We ran hybrid DFT (HSE06) on Zn7S4TeSe2 in Cm, no. 8 (remark: without LO-TO splitting) and found that its highest optical phonon frequency at Γ is 325 cm^-1.
When MnZnSe2 in P-4m2, no. 115 is calculated with SCAN+rVV10 (remark: not the ground state), the hole eff. mass (directional harmonic avg.) is 0.389 m_0 and the maximum spin magnetic moment on a single atom is 4.350 μB.